Computed values

formula & symmetry & system & functional & magnetic moment on the Co atom [μ_B] \\
\hline
cubic Pt & Fm-3m, #225 & cobalt as a solute on the (111) face, Co adatom in a terrace hcp hollow of the unreconstructed stepped (332) surface, 12.8 Å terraces separated by close-packed B steps with triangular microfacets, one adatom per 8.3 Å of step & DFT (PBEsol) & 2.2 \\
Ru & P63/mmc & solute Co on the (0001) surface, unreconstructed, with the A step (close-packed, with a square microfacet), on the vicinal (01-19) surface with terraces 10.5 Å wide on average, between A and B steps in turn, one Co per 8.1 Å of step, with Co as an adatom on the terrace, in an hcp hollow & LDA on rescaled PBEsol geometries & 1.3 \\